Q: What does DFT-r2SCAN give for GaAlCo2Ag2O6 (space group Pmm2) (FM)?
A: The calculated VBM–CBM gap is 0.00 eV.

Task: estimate the DFT-PBEsol result for ordered Mg0.125Zn0.875O (space group Amm2).
Answer: calculated VBM–CBM gap 0.86 eV

Task: estimate the PBE0@PBE result for SrPbZr2O6 (space group I-42m) (+1% uniaxial strain along [100]).
Answer: calculated VBM–CBM gap 5.43 eV

Task: estimate the DFT-PBE result for MgIrAs2 (space group R3m) (at 6 GPa).
Answer: calculated VBM–CBM gap 0.00 eV

Q: What does HSE06@PBE give for delafossite AgLuO2 (space group R-3m) (+1.5% strain applied along the [11-20] axis)?
A: The calculated VBM–CBM gap is 3.59 eV.

Q: What does DFT-PBE give for NbLuO4 (space group P-4m2)?
A: The calculated VBM–CBM gap is 1.32 eV.

Q: What does PBE0@PBE give for AuYCs2Cl6 (space group Fm-3m)?
A: The calculated VBM–CBM gap is 4.20 eV.

Task: estimate the DFT (LDA) result for Ti2TaC2Si (space group P-6m2) (+1.6% uniaxial deformation along [11-20], cell otherwise fixed).
Answer: calculated VBM–CBM gap 0.00 eV

Task: estimate the DFT-PBE result for Al2GaInO6 (space group Cm) (+0.5% strain applied along the [100] axis).
Answer: calculated VBM–CBM gap 2.27 eV

Task: estimate the PW91 result for Pb2GeSiO8 (space group P3m1).
Answer: calculated VBM–CBM gap 0.00 eV

Task: estimate the PBE0@PBE result for BiLi6RbO6 (space group R-3m) (using the KLi6BiO6 cell parameters).
Answer: calculated VBM–CBM gap 3.77 eV

Q: What does PBE0 give for ScLuO3 (space group I4/mcm)?
A: The calculated VBM–CBM gap is 3.63 eV.